alpha-quartz silicon(IV) oxide (P3_221), substitutional Pt on the Si site (PtSi), charge 0, spin 1, about C2 symmetry, nucleus: Pt with 4 O at 1.87 to 1.89 Å, part of the defect and with the most spin by r2SCAN on HSE06 geometries (remark: transition-metal guests' couplings missed their lab check; much of the isotropic part may be the PAW potential's error; the orbital term is left out, and may be large; in a test radical the isotropic part was over 25% off the all-electron value) -> isotropic hyperfine interaction a_iso with platinum-195 -321 MHz
elemental silicon, C-Pt pair (CSi–PtSi), charge -1, spin 1/2, about Cs symmetry, nucleus: Pt with 1 C at 2.19 Å and 3 Si at 2.34 to 2.40 Å, part of the defect and with the most spin by DD-PBE0 on HSE06 geometries (remark: transition-metal guests' couplings missed their lab check; much of the isotropic part may be the PAW potential's error; the orbital term is left out, and may be large) -> isotropic hyperfine interaction a_iso with platinum-195 -199 MHz
beta-trisilicon tetranitride (P6_3/m), substitutional Pt on the Si site (PtSi), charge +1, spin 1/2, about Cs symmetry, nucleus: Pt with 4 N at 1.84 to 2.00 Å, part of the defect and with the most spin by r2SCAN on HSE06 geometries (remark: transition-metal guests' couplings missed their lab check; much of the isotropic part may be the PAW potential's error; the orbital term is left out, and may be large; in a test radical the isotropic part was over 25% off the all-electron value) -> isotropic hyperfine interaction a_iso with platinum-195 -616 MHz